When a neutral interstitial H atom in B2MnO6Ti (R-3) (pure-element reservoirs, 40-atom supercell) is calculated with LAK (remark: doubtful: it includes the strain energy of another functional's geometry), the formation energy is 1.5 eV.

We ran PET-OMat-S (machine-learned potential) on a neutral Mg antisite on the Sc site in CMgSbSc2 (P4/mmm) (pure-element reservoirs, 30-atom supercell) and found that its formation energy is 1.0 eV.

We ran r²SCAN on a neutral Ge antisite on the Fe site (site 2 of 2) in Fe6GaGe (P-6m2) (pure-element reservoirs, 24-atom supercell) and found that its formation energy is 1.0 eV.

When a neutral Pd vacancy (site 1 of 4) in HfPd9Sn2 (P4/mmm) (pure-element reservoirs, 24-atom supercell) is calculated with MS1 (remark: doubtful: it includes the strain energy of another functional's geometry), the formation energy is 2.4 eV.

We ran GGA-PBEsol on a neutral Zn vacancy in SrCa2Zn2Ga2 (R-3m) (28-atom cell, from the pure elements) and found that its formation energy is 1.2 eV.

We ran GGA-PBEsol on a neutral Pt vacancy (site 4 of 4) in Pt9Ti2Zr (P4/mmm) (pure-element reservoirs, 24-atom supercell) and found that its formation energy is 2.1 eV.

When a neutral H vacancy in TaSe2H (R3m) (28-atom cell, from the pure elements) is calculated with rev-vdW-DF2, the formation energy is 0.5 eV.

When a neutral S vacancy (next to 1 Nb and 2 Ta) in MoNbS8Ta2 (Pmm2) (pure-element reservoirs, 24-atom supercell) is calculated with PET-OMAD-S (machine-learned potential) (remark: doubtful: it includes the strain energy of another functional's geometry), the formation energy is 2.8 eV.

We ran r²SCAN on a neutral Mg antisite on the Sc site in MgPd6Sc (P4/mmm) (pure-element reservoirs, 32-atom supercell) and found that its formation energy is 1.7 eV.

We ran rev-vdW-DF2 on a neutral Se vacancy (site 2 of 4) in ordered Cd0.875Hg0.125S0.5Se0.5 (P1) (pure-element reservoirs, 32-atom supercell) (remark: doubtful: it includes the strain energy of another functional's geometry) and found that its formation energy is 2.4 eV.

When neutral interstitial Te in InKTe2 (I4/mcm) (pure-element reservoirs, 32-atom supercell) is calculated with r2SCAN+rVV10, the formation energy is 1.7 eV.

When a neutral Sc vacancy (site 2 of 2) in N4Sc3Zr (Cmmm) (pure-element reservoirs, 32-atom supercell) is calculated with GGA-PBEsol, the formation energy is 6.0 eV.

When neutral interstitial Rb in F6HgNaRb (P312) (pure-element reservoirs, 27-atom supercell) is calculated with GGA-PBEsol, the formation energy is -5.1 eV.

We ran HSE06 on a neutral Ge antisite on the Sn site (site 3 of 3) in ordered Sn0.5Ge0.5Te (C2) (pure-element reservoirs, 36-atom supercell) (remark: doubtful: it includes the strain energy of another functional's geometry) and found that its formation energy is 0.5 eV.

We ran optB88-vdW on a neutral S vacancy (site 1 of 4) in GeKS4Y (P2_1) (pure-element reservoirs, 28-atom supercell) (remark: doubtful: it includes the strain energy of another functional's geometry) and found that its formation energy is 1.9 eV.

When a neutral Ta vacancy (site 2 of 2) in AlMoN2Ta2 (P4/nmm) (pure-element reservoirs, 48-atom supercell) is calculated with HSE06 (remark: doubtful: it includes the strain energy of another functional's geometry), the formation energy is -0.2 eV.

We ran r²SCAN on a neutral Sn-on-In antisite (site 6 of 6) in Ag2In6Sn (Cm) (27-atom cell, from the pure elements) and found that its formation energy is 0.2 eV.

We ran rev-vdW-DF2 on a neutral C interstitial in HfTa2C2 (Immm) (35-atom cell, from the pure elements) (remark: doubtful: it includes the strain energy of another functional's geometry) and found that its formation energy is -1.6 eV.

We ran GGA-PBEsol on a neutral F vacancy in ordered ReO3-type F6FeZr (pure-element reservoirs, 32-atom supercell) and found that its formation energy is 5.6 eV.

We ran GGA-PBEsol on a neutral Ga antisite on the Mg site (site 4 of 5) in GaMg14Sn (P4/mmm) (pure-element reservoirs, 32-atom supercell) and found that its formation energy is -0.1 eV.

When a neutral Pt vacancy in AuBi6Pt (C2/m) (pure-element reservoirs, 32-atom supercell) is calculated with GGA-PBEsol (remark: doubtful), the formation energy is 0.9 eV.

We ran r²SCAN on a neutral Al antisite on the Ga site in ordered In0.25Ga0.5Al0.25Sb (Amm2) (pure-element reservoirs, 32-atom supercell) and found that its formation energy is -0.1 eV.

When a neutral Cu vacancy in Al4CuMo (I4/mmm) (pure-element reservoirs, 24-atom supercell) is calculated with r2SCAN+D3(BJ), the formation energy is 1.3 eV.

We ran MACE-MPA-0 (machine-learned potential) on a neutral O vacancy (site 6 of 8) in O8SiTi3 (Cm) (pure-element reservoirs, 36-atom supercell) and found that its formation energy is 4.1 eV.

When neutral interstitial F in CrF6InSc (C2) (pure-element reservoirs, 27-atom supercell) is calculated with GGA-PBEsol, the formation energy is -3.9 eV.

When a neutral Al vacancy in AlAuC2V4 (P-6m2) (pure-element reservoirs, 32-atom supercell) is calculated with r2SCAN+SOC (remark: doubtful: it includes the strain energy of another functional's geometry), the formation energy is 3.1 eV.

We ran MACE-MPA-0 (machine-learned potential) on neutral interstitial B in B4OsPu (Cmmm) (pure-element reservoirs, 24-atom supercell) (remark: not the ground state) and found that its formation energy is 2.6 eV.

We ran HSE06 on a neutral Si vacancy (next to 1 Nb, 4 Si, 5 Ti and 2 Zr) in NbSi8Ti6Zr (P2/m) (pure-element reservoirs, 32-atom supercell) (remark: doubtful: it includes the strain energy of another functional's geometry) and found that its formation energy is 2.0 eV.

When a neutral Ag antisite on the Au site (next to 2 Pd and 6 Sn) in AgAu4Pd3Sn8 (P-3m1) (pure-element reservoirs, 48-atom supercell) is calculated with r²SCAN, the formation energy is 0.5 eV.

We ran vdW-DF on a neutral Al vacancy in Al2RhZr6 (P-62m) (pure-element reservoirs, 27-atom supercell) (remark: doubtful: it includes the strain energy of another functional's geometry) and found that its formation energy is 2.5 eV.

When a neutral Ga antisite on the Sb site in Ga3Hf3Sb3Ti7 (P-62m) (pure-element reservoirs, 32-atom supercell) is calculated with r2SCAN+SOC (remark: doubtful: it includes the strain energy of another functional's geometry), the formation energy is 0.1 eV.

We ran HSE06+D3(BJ) on a neutral S antisite on the Sn site in PtS8Sn3 (R-3m) (pure-element reservoirs, 24-atom supercell) (remark: doubtful: it includes the strain energy of another functional's geometry) and found that its formation energy is 3.8 eV.